Computed values

rSCAN gives a sheet of Hf3ZrS4Se4 (Pm) (1 layer) an ionization energy of 6.13 eV.
r²SCAN gives arsenic on the sulfur site (As_S) (next to 3 Mo) in TaMoS4 (P-6m2) (1/36 substitution) (remark: doubtful) a density of states within about 0.4 eV of the Fermi level of 0.381 states/eV per atom.